First-principles data

[HSE06] (100) CrRuTa6 surface (I4/mmm), 8.9 Å slab: calculated band gap = 0.00 eV
[HSE06] In5Ga2As7 (R3m), Ge substituting for Ga (site 1 of 2), 16.7% Ge: calculated gap between filled and empty levels = 0.000 eV
[r2SCAN+SOC] (001) Ru6SbTi5 surface (Immm), 13.0 Å slab (remark: doubtful: it includes the strain energy of another functional's geometry): surface energy = 2.92 J/m²
[LDA] YFe2GeP (I4mm): density of states within about 0.4 eV of the Fermi level = 0.670 states/eV per atom
[PBEsol] Ti8C2N3 (C2/m), neutral N vacancy (site 2 of 2), 26-atom cell, from the pure elements: formation energy = 4.91 eV
[PBEsol] (010) AsP5Y6 surface (C2/m), 6.0 Å slab: density of states within about 0.2 eV of the Fermi level = 0.405 states/eV per atom
[vdW-DF3-opt2] ordered InTe0.5Se0.25S0.25 (R3m): calculated gap between filled and empty levels = 0.153 eV
[PBEsol+DMFT] Cs2Ti2Te3Se (P1): calculated band gap = 0.00 eV
[HSE06] VTaC2 (C2/m), (100) surface, 6.5 Å film (remark: doubtful: it includes the strain energy of another functional's geometry): surface energy = 1.51 J/m²
[r2SCAN] Sn4AsTe2S (P2/m), neutral Sn interstitial, 32-atom cell: largest shift of a host atom = 0.622 Å
[PBEsol] AuC2Li (P-6m2) (remark: doubtful): calculated band gap = 1.13 eV
[r2SCAN+SOC] LaZn2GaGe (Imm2), (010) surface, 4.3 Å film: work function = 4.26 eV